First-principles data

Within r2SCAN, Mg4Ag2Zn2Ga in #2 is found to have a 4d-projected electron count per Ag site in the occupied bands of 9.9, an E_F-referenced center of mass of the occupied Ag 4d partial DOS of -5.43 eV, a 3d-projected electron count per Zn site in the occupied bands of 10, an E_F-referenced center of mass of the occupied Zn 3d partial DOS of -7.74 eV, a 4s-projected electron count per Ga site in the occupied bands of 1.6 and an E_F-referenced center of mass of the occupied Ga 4s partial DOS of -6.62 eV.